Relaxed structures from a DFT study of a free-standing 1.19 nm thick (111) film of Ag (Fm-3m); 5 atomic layers, with 6.9 Cl atoms/nm² adsorbed in an ordered layer on the top face

They can include metastable forms, forms that only their symmetry keeps from distorting, and reference structures, such as a clean host or a free molecule. Many lattices were held, and may come from another functional.

A film (10 Ag and 1 Cl atoms), relaxed in PBEsol:
11
Lattice="4.3541 2.5138 0 -1.4514 2.5138 0 0 0 24.5" pbc="T T F"
Ag 1.463 0.849 7.6
Ag 2.918 3.361 7.616
Ag -1.425 2.523 9.908
Ag 1.473 2.527 9.9
Ag 0.011 1.679 12.222
Ag 2.918 1.688 12.207
Ag 0.024 3.36 14.519
Ag 2.912 3.357 14.545
Ag 1.504 2.541 16.843
Ag 4.351 2.513 16.806
Cl 1.322 0.766 18.77

A film (10 Ag and 1 Cl atoms), relaxed in PBEsol:
11
Lattice="4.3541 2.5138 0 -1.4514 2.5138 0 0 0 24.5" pbc="T T F"
Ag 1.481 0.858 7.617
Ag 2.933 3.375 7.632
Ag 0.018 0.025 9.925
Ag 1.467 2.535 9.916
Ag -0.02 1.694 12.235
Ag 2.892 1.695 12.221
Ag 1.419 0.87 14.531
Ag 2.861 3.374 14.556
Ag 4.283 2.538 16.82
Ag 1.432 2.572 16.848
Cl 1.244 0.811 18.78

A film (10 Ag and 1 Cl atoms), relaxed in PBEsol:
11
Lattice="4.3541 2.5138 0 -1.4514 2.5138 0 0 0 24.5" pbc="T T F"
Ag 1.587 0.916 7.679
Ag 3.035 3.428 7.669
Ag 0.141 0.082 9.97
Ag 1.591 2.595 9.968
Ag 3.02 1.744 12.278
Ag 0.13 1.751 12.275
Ag 1.565 0.904 14.62
Ag 3.015 3.417 14.567
Ag 0.136 0.079 16.847
Ag 1.521 2.554 16.922
Cl 3.177 1.835 18.817

A film (10 Ag and 1 Cl atoms), relaxed in r2SCAN:
11
Lattice="4.3541 2.5138 0 -1.4514 2.5138 0 0 0 24.5" pbc="T T F"
Ag 1.59 0.918 7.541
Ag 3.04 3.431 7.535
Ag 0.132 0.077 9.903
Ag 1.587 2.592 9.896
Ag 3.018 1.743 12.268
Ag 0.129 1.751 12.262
Ag 3.015 3.417 14.614
Ag 1.564 0.903 14.674
Ag 0.143 0.083 16.952
Ag 1.524 2.556 17.02
Cl 3.178 1.835 18.947
